First-principles data

According to r2SCAN, Zn₅Ga₃ (Cmmm) (remark: elastically unstable) has a calculated density of 7.22 g/cm^3.
According to r2SCAN+U+rVV10, Sn₂WF₈ (C2/m) has a calculated density of 5.26 g/cm^3.
According to r2SCAN+rVV10, C₂H₅CuINS (P31c) has a calculated density of 2.82 g/cm^3.
At the r2SCAN level, CaZn(AsO₄)F (C2/c) shows a calculated density of 4.44 g/cm^3.
According to r2SCAN+rVV10, LaBiOSe2 (P4/nmm) has a calculated density of 6.97 g/cm^3.
According to r2SCAN, Mg₃Ga₁₂Sn (P4/mmm) has a calculated density of 5.76 g/cm^3.
In experiments on PbNb2O6 (changbaiite, R3m), the density is 6.48 g/cm³. According to r2SCAN, lead metaniobate (R3) has a calculated density of 6.57 g/cm^3.
According to r2SCAN, CaLa₃O₄Se₃ (Amm2) has a calculated density of 5.48 g/cm^3.